DFT results

## Fe(NH3)6³⁺ (aq), octahedral, S = 1/2
ωB97M-V/SMD//B3LYP-D4 with 12 explicit outer waters results
total IAO charge on the outer water molecules: 0.37 e

## the aqueous cleavage of the Si-N bond of Si(NH2)3-NHBH2 (a cluster model of SiBN) by H3PO4, 3 further explicit waters, etchant at 1 mol/L, associative path
PBE0-D3(BJ)/SMD//B3LYP-D4 results
remark: this method missed its lab check; the change with temperature is unreliable; probably overstates the barrier, as another protonated group would leave first; ωB97M-V's Si-N barriers are far below those from measured etch rates
log10 of the pseudo-first-order Eyring rate constant per bond in s⁻¹ at 80 °C and 1 mol/L etchant: -1.7
log10 of the pseudo-first-order Eyring rate constant per bond in s⁻¹ at 160 °C and 1 mol/L etchant: 1.0

## a shorted capacitor of wurtzite Al0.67Sc0.33N (0001) between Al(111) electrodes, 8 cation planes thick, ordered alloy with zigzag chains of the rarer cation, fcc Al strained to fit the film, abrupt single-domain model, with 1/3 O added for each outermost cation at its top interface, polarized away from the top interface
PBEsol on r2SCAN+rVV10 geometries results
remark: not checked against measurements; an electrode reconstructed
out-of-plane electric field E_z inside the film (negative if antiparallel to P): -4.7 MV/cm

## the reaction Ru(chd)(CO)2* → Ru(CO)2* + chd* on Al-terminated RuAl(100), chd: 1,3-cyclohexadiene
optB88-vdW//rev-vdW-DF2 results
remark: this method puts whole depositions too far uphill
ΔE_r (each adsorbed species calculated separately): -0.43 eV

## V (single atom) / free-standing pristine 1L 1H-WS2
r2SCAN+rVV10 results
remark: this method missed its lab check
saddle-point energy for passing through, measured from the free-atom limit: 1.20 eV
energy of the penetration transition state referenced to bulk V: 6.11 eV

## TaC (space group Fm-3m), vacancy-mediated Al diffusion, substitutional on the Ta site, paired with V_Ta
PBEsol on r2SCAN geometries results
remark: the same calculation in r2SCAN missed its lab check
Q at fixed vacancy concentration: 5.34 eV

## adsorbed CH3C(O)O on Ir(111)
rev-vdW-DF2 results
d_min(O–Ir), adsorbate O to surface Ir: 2.09 Å
longest carbon-hydrogen bond length in the adsorbate: 1.10 Å
C–C bond length in the adsorbate: 1.50 Å
d(C–O) in the adsorbate: 1.27 Å

## initially bare diamond(100), with symmetric dimers (2×1), after adsorbing 11.9 F per nm², reaction F(g) → F(surface), 1.01 nm² cell
HSE06//r2SCAN+rVV10 results
remark: r2SCAN+rVV10 missed its lab check on metals; r2SCAN+rVV10's magnetism here may be an artefact
integral reaction energy at this coverage, averaged from zero coverage: -4.56 eV

## bare AlN(10-10), band of the antisymmetric C-H stretch of CH3 bonded to Al and Si (one mode per cell) at the reacting site after the step SiMe3(NMe2) → SiMe3* + NMe2*, 0.9 nm² per periodic cell
r2SCAN+rVV10 results
remark: the product may have lower forms
harmonic wavenumber: 3001 cm-1
anharmonicity-corrected wavenumber (Morse model): 2870 cm-1
harmonic wavenumber after deuteration (H → D): 2219 cm-1

## ZnTe (space group F-43m), anti-phase boundary on the (110) plane, offset in-plane from the ideal structure, free-hole density n_h = 2×10²⁰/cm³
LDA on r2SCAN geometries results
remark: not checked against measurements
fault energy per unit area: 1076 mJ/m²

## the reaction cyclo[C(CHC)CCCHCHCH]* → CCHCHCHC(C)CHC* on Ru(10-11)
harmonic transition-state theory on rev-vdW-DF2 results
remark: this method missed its lab check on barriers; the barrier may be far too high, as the path may not begin at the reactant's lowest pose
log10(k_f/s⁻¹) at 200 °C: 0.9
log10(k_f/s⁻¹) at 300 °C: 3.1
log10(k_f/s⁻¹) at 400 °C: 4.7
log10 k_r (s⁻¹) for the reverse reaction at 300 °C: -0.9

## AlH3(N(CH3)3)(ads) → AlH2(N(CH3)3)(ads) + H(ads) on RhAl(110) (Al/Rh-terminated)
rev-vdW-DF2 results
remark: this method puts whole depositions too far uphill
ΔE_r (each adsorbed species calculated separately): -0.02 eV